compound & symmetry & functional & result \\
\hline
BaZrWN$_{4}$ & P2$_{1}$/m & r²SCAN & electron density-of-states effective mass 2.3 m_0; CB effective density of states at 300 K 8.7e+19 per cm³; energy separation between the two lowest conduction bands 0.10 eV; effective hole mass 1.6 m_0; DOS effective mass m*$_{DOS}$ (holes) 4.0 m_0; 300 K effective density of valence-band states N$_{V}$ 2e+20 per cm³ \\
TiP$_{4}$O$_{12}$ & C2/c & r²SCAN & electron density-of-states effective mass 15 m_0; CB effective density of states at 300 K 1.4e+21 per cm³; energy separation between the two lowest conduction bands 0.00 eV; effective hole mass 41 m_0; DOS effective mass m*$_{DOS}$ (holes) 19 m_0; 300 K effective density of valence-band states N$_{V}$ 2.1e+21 per cm³ \\
Al4SiC4 & P63mc & r²SCAN & electron density-of-states effective mass 0.77 m_0; CB effective density of states at 300 K 1.7e+19 per cm³; energy separation between the two lowest conduction bands 0.09 eV; effective hole mass 2.4 m_0; DOS effective mass m*$_{DOS}$ (holes) 5.2 m_0; 300 K effective density of valence-band states N$_{V}$ 3e+20 per cm³ \\
K$_{3}$NpPu$_{3}$Se$_{8}$ & R$\bar{3}$m & r²SCAN+rVV10 & electron density-of-states effective mass 6.8 m_0; CB effective density of states at 300 K 4.5e+20 per cm³; energy of the next same-spin conduction band above the lowest conduction band 0.00 eV; energy offset to the CBM of the other spin channel 0.96 eV; effective hole mass 1.8 m_0; DOS effective mass m*$_{DOS}$ (holes) 1.5 m_0 \\
Li2WBr6 & R-3 & r²SCAN+U+rVV10 & electron density-of-states effective mass 0.99 m_0; CB effective density of states at 300 K 2.5e+19 per cm³; energy of the next same-spin conduction band above the lowest conduction band 2.58 eV; energy offset to the CBM of the other spin channel 1.18 eV; effective hole mass 2.1 m_0; DOS effective mass m*$_{DOS}$ (holes) 3.8 m_0 \\
KAuBr$_{4}$ & P2$_{1}$/c & r²SCAN+rVV10 & electron density-of-states effective mass 0.63 m_0; CB effective density of states at 300 K 1.3e+19 per cm³; energy separation between the two lowest conduction bands 0.33 eV; effective hole mass 2.9 m_0; DOS effective mass m*$_{DOS}$ (holes) 3.6 m_0; 300 K effective density of valence-band states N$_{V}$ 1.7e+20 per cm³ \\
Na$_{2}$CoSi$_{4}$O$_{10}$ & P$\bar{1}$ & r²SCAN+U & electron density-of-states effective mass 0.94 m_0; CB effective density of states at 300 K 2.3e+19 per cm³; energy of the next same-spin conduction band above the lowest conduction band 0.03 eV; energy offset to the CBM of the other spin channel 0.05 eV; DOS effective mass m*$_{DOS}$ (holes) 12 m_0; 300 K effective density of valence-band states N$_{V}$ 1e+21 per cm³ \\
Ba$_{3}$(BO$_{3}$)Br$_{3}$ & P$\bar{1}$ & r²SCAN+rVV10 & electron density-of-states effective mass 0.45 m_0; CB effective density of states at 300 K 7.6e+18 per cm³; energy separation between the two lowest conduction bands 0.37 eV; effective hole mass 41 m_0; DOS effective mass m*$_{DOS}$ (holes) 12 m_0; 300 K effective density of valence-band states N$_{V}$ 9.8e+20 per cm³ \\
Na3Ca2USe6 & C2/m & r²SCAN+rVV10 & electron density-of-states effective mass 7.2 m_0; CB effective density of states at 300 K 4.9e+20 per cm³; energy of the next same-spin conduction band above the lowest conduction band 0.00 eV; DOS effective mass m*$_{DOS}$ (holes) 23 m_0; 300 K effective density of valence-band states N$_{V}$ 2.7e+21 per cm³; VB1–VB2 splitting in the spin channel of the VBM 0.21 eV \\
MgSnP$_{2}$O$_{7}$ & P$\bar{1}$ & r²SCAN & electron density-of-states effective mass 4.0 m_0; CB effective density of states at 300 K 2e+20 per cm³; energy separation between the two lowest conduction bands 0.51 eV; effective hole mass 6.2 m_0; DOS effective mass m*$_{DOS}$ (holes) 7.4 m_0; 300 K effective density of valence-band states N$_{V}$ 5.1e+20 per cm³ \\
Sr$_{4}$TaVO$_{8}$ & Cmmm & r²SCAN+U & electron density-of-states effective mass 3.3 m_0; CB effective density of states at 300 K 1.5e+20 per cm³; energy of the next same-spin conduction band above the lowest conduction band 0.85 eV; effective hole mass 19 m_0; DOS effective mass m*$_{DOS}$ (holes) 14 m_0; 300 K effective density of valence-band states N$_{V}$ 1.4e+21 per cm³ \\
Na2TlAcBr6 & R3 & r²SCAN+rVV10 & electron density-of-states effective mass 1.6 m_0; CB effective density of states at 300 K 5.1e+19 per cm³; energy separation between the two lowest conduction bands 0.35 eV; effective hole mass 4.4 m_0; DOS effective mass m*$_{DOS}$ (holes) 6.8 m_0; 300 K effective density of valence-band states N$_{V}$ 4.4e+20 per cm³ \\
Cs$_{2}$AgPdO$_{4}$ & Amm2 & r²SCAN & electron density-of-states effective mass 9.1 m_0; CB effective density of states at 300 K 6.9e+20 per cm³; energy of the next same-spin conduction band above the lowest conduction band 0.01 eV; energy offset to the CBM of the other spin channel 0.70 eV; effective hole mass 4.3 m_0; DOS effective mass m*$_{DOS}$ (holes) 3.5 m_0 \\
TiGeO3 & I4/m & r²SCAN+U+rVV10 & electron density-of-states effective mass 1.2 m_0; CB effective density of states at 300 K 3.4e+19 per cm³; energy separation between the two lowest conduction bands 0.53 eV; effective hole mass 1.2 m_0; DOS effective mass m*$_{DOS}$ (holes) 1.2 m_0; 300 K effective density of valence-band states N$_{V}$ 3.3e+19 per cm³ \\
CoInTiTe$_{3}$ & P2$_{1}$/m & r²SCAN+rVV10 & electron density-of-states effective mass 3.8 m_0; CB effective density of states at 300 K 1.8e+20 per cm³; energy of the next same-spin conduction band above the lowest conduction band 0.00 eV; effective hole mass 0.64 m_0; DOS effective mass m*$_{DOS}$ (holes) 1.1 m_0; 300 K effective density of valence-band states N$_{V}$ 2.9e+19 per cm³ \\
BaSrAg$_{2}$Sb$_{2}$ & P$\bar{3}$m1 & r²SCAN+rVV10 & electron density-of-states effective mass 1.1 m_0; CB effective density of states at 300 K 3.1e+19 per cm³; energy separation between the two lowest conduction bands 0.33 eV; effective hole mass 0.15 m_0; DOS effective mass m*$_{DOS}$ (holes) 0.29 m_0; 300 K effective density of valence-band states N$_{V}$ 4e+18 per cm³ \\
Ca$_{3}$Si$_{2}$As$_{4}$ & P2$_{1}$/c & r²SCAN & electron density-of-states effective mass 1.4 m_0; CB effective density of states at 300 K 4e+19 per cm³; energy separation between the two lowest conduction bands 0.00 eV; effective hole mass 0.69 m_0; DOS effective mass m*$_{DOS}$ (holes) 0.77 m_0; 300 K effective density of valence-band states N$_{V}$ 1.7e+19 per cm³ \\
Lu2CAt2 & P-3m1 & r²SCAN+rVV10 & electron density-of-states effective mass 2.0 m_0; CB effective density of states at 300 K 6.9e+19 per cm³; energy separation between the two lowest conduction bands 2.93 eV; effective hole mass 0.46 m_0; DOS effective mass m*$_{DOS}$ (holes) 0.90 m_0; 300 K effective density of valence-band states N$_{V}$ 2.2e+19 per cm³ \\
K$_{2}$SCl$_{4}$ & I4/mmm & r²SCAN+rVV10 & electron density-of-states effective mass 3.6 m_0; CB effective density of states at 300 K 1.7e+20 per cm³; energy separation between the two lowest conduction bands 0.74 eV; effective hole mass 9.2 m_0; DOS effective mass m*$_{DOS}$ (holes) 13 m_0; 300 K effective density of valence-band states N$_{V}$ 1.2e+21 per cm³ \\
Co2FeF6 & C2/m & r²SCAN+U & electron density-of-states effective mass 18 m_0; CB effective density of states at 300 K 1.9e+21 per cm³; energy of the next same-spin conduction band above the lowest conduction band 0.00 eV; energy offset to the CBM of the other spin channel 0.29 eV; effective hole mass 27 m_0; DOS effective mass m*$_{DOS}$ (holes) 16 m_0 \\
NiFe$_{3}$Sb$_{2}$(PO$_{4}$)$_{6}$ & R3 & r²SCAN+U & electron density-of-states effective mass 4.1 m_0; CB effective density of states at 300 K 2.1e+20 per cm³; energy of the next same-spin conduction band above the lowest conduction band 1.56 eV; DOS effective mass m*$_{DOS}$ (holes) 15 m_0; 300 K effective density of valence-band states N$_{V}$ 1.4e+21 per cm³; VB1–VB2 splitting in the spin channel of the VBM 0.03 eV \\
Na3Tm3TeSe8 & R-3m & r²SCAN+rVV10 & electron density-of-states effective mass 0.84 m_0; CB effective density of states at 300 K 1.9e+19 per cm³; energy separation between the two lowest conduction bands 1.04 eV; effective hole mass 0.91 m_0; DOS effective mass m*$_{DOS}$ (holes) 4.4 m_0; 300 K effective density of valence-band states N$_{V}$ 2.3e+20 per cm³ \\
RbAlP$_{2}$S$_{7}$ & C2 & r²SCAN+rVV10 & electron density-of-states effective mass 4.5 m_0; CB effective density of states at 300 K 2.4e+20 per cm³; energy separation between the two lowest conduction bands 0.16 eV; effective hole mass 2.7 m_0; DOS effective mass m*$_{DOS}$ (holes) 4.5 m_0; 300 K effective density of valence-band states N$_{V}$ 2.4e+20 per cm³ \\
TlH$_{2}$Cl$_{3}$ & C2/c & r²SCAN & electron density-of-states effective mass 1.4 m_0; CB effective density of states at 300 K 4.3e+19 per cm³; energy separation between the two lowest conduction bands 0.26 eV; effective hole mass 1.3 m_0; DOS effective mass m*$_{DOS}$ (holes) 2.0 m_0; 300 K effective density of valence-band states N$_{V}$ 7.1e+19 per cm³ \\